- CuAgSr₂O₄ [P4/mmm, #123]: DFT (r2SCAN) shear modulus 59.5 GPa, Young's modulus 152 GPa, Poisson ratio 0.27, density 6.10 g/cm³, hydrostatic bulk modulus 105 GPa, universal anisotropy index 0.99
- Ta₇B₄C₄ [Immm, #71]: DFT (r2SCAN) shear modulus 216 GPa, Young's modulus 530 GPa, Poisson ratio 0.23, density 14 g/cm³, hydrostatic bulk modulus 321 GPa, universal anisotropy index 0.15
- Pr4Si3S12 [R3c]: DFT (r2SCAN) shear modulus 20.4 GPa, Young's modulus 54.9 GPa, Poisson ratio 0.34, density 3.98 g/cm³, hydrostatic bulk modulus 58.6 GPa, universal anisotropy index 0.88 [measured: density = 4.21 g/cm³ (rhombohedral, calculated from X-ray cell)]
- InFe₃Sr₄O₁₂ [Im3̄m, #229]: r²SCAN+U shear modulus 92.5 GPa, Young's modulus 231 GPa, Poisson ratio 0.25, density 5.73 g/cm³, hydrostatic bulk modulus 155 GPa, universal anisotropy index 0.00